First-principles data

GGA-PBEsol run on Cr1 S2 (Fd3̄m, No. 227), initial symmetry R3̄m (remark: doubtful: it includes the strain energy of another functional's geometry) finished: energy relative to the octahedral (1T) structure = 28.35 meV/atom
GGA-PBEsol run on Fe1 Mn3 Si4 (R3, No. 146) finished: magnetic moment = 0.34 μB/atom
GGA-PBE run on Au1 Cu1 Sn8 (C222, No. 21), (100) biaxial strain, ε = -3.6% finished: density of states within about 0.2 eV of the Fermi level = 0.413 states/eV per atom, energy relative to the unstrained cell = 23.43 meV/atom, mean in-plane stress, positive in tension = -4.208 GPa
r²SCAN run on Na1 S4 W2 (P2/m, No. 10) finished: formation energy = -0.73 eV/atom
GGA-PBE run on WCoPtNi (Pmmm) finished: density of states within about 0.2 eV of the Fermi level = 1.314 states/eV per atom
GGA-PBEsol run on La2TiFeO6 (R-3) finished: density = 6.613 g/cm³, mean distance to the nearest neighbour = 2.052 Å, lattice constant a = 5.599 Å, lattice constant c = 13.25 Å, mean distance from the Ti site to its 6 nearest neighbours = 1.957 Å
r²SCAN run on Cr1 O7 Rb1 V2 (P2/c, No. 13) finished: calculated gap between filled and empty bands at the mesh's k-points, which can be wider than the band gap (0 if under 0.1 eV) = 1.53 eV
r²SCAN run on Nb1 O10 Ta1 V2 (Pm, No. 6), (100) biaxial strain, ε = -1.2% finished: volume = 12.9 Å³/atom
GGA-PBE run on As1 B2 Ga1 Sb2 (Imm2, No. 44) finished: electron effective mass = 0.30 m_e
PBE+D3(BJ) run on Cd1 P1 Te3 (C2/m, No. 12) finished: formation energy = -0.03 eV/atom
Tersoff (force field) run on Ge3 Si1 (C2/m, No. 12), uniaxial strain ∥ [001]: +1% (remark: without LO-TO splitting) finished: highest zone-center phonon = 492 cm-1
GGA-PBEsol run on Cd1 Pb3 S4 (R3̄m, No. 166) finished: density = 7.428 g/cm³, mean distance to the nearest neighbour = 2.864 Å, lattice constant a = 4.087 Å, lattice constant c = 39.97 Å, mean distance from the S site to its 6 nearest neighbours = 2.891 Å
GGA-PBEsol run on Hf1 O8 Ti1 Zr2 (Pm, No. 6) finished: shortest distance from Ti to its first shell of neighbours = 1.935 Å, longest distance from Ti to its first shell of neighbours = 2.302 Å
rev-vdW-DF2 run on Co1 Mn1 Ni2 (Pmmm, No. 47) finished: density of states within about 0.4 eV of the Fermi level = 1.315 states/eV per atom, largest spin moment on one atom = 2.792 μB
LDA run on C1 Hf1 Si1 W1 (R3m, No. 160), under biaxial strain of -3% in the (0001) plane, other dimensions fixed finished: density of states within about 0.2 eV of the Fermi level = 0.503 states/eV per atom, mean Fermi velocity = 4.078 10⁵ m/s
PET-MAD-S 1.6 (machine-learned potential) run on Br5 Li1 Na4 (I4/mmm, No. 139) finished: volume = 25.3 Å³/atom